Computed values

SnSi3 (Fmm2, #42) was studied in PBE (remark: without LO-TO splitting), where its top optical phonon equals 466 cm-1.
Within GFN1-xTB (tight binding), Ga3PAs2 (P3m1, #156) (-1.5% biaxial strain in the (0001) plane) is found to have a lowest optical phonon at the zone centre (negative if imaginary) of 45.93 cm⁻¹.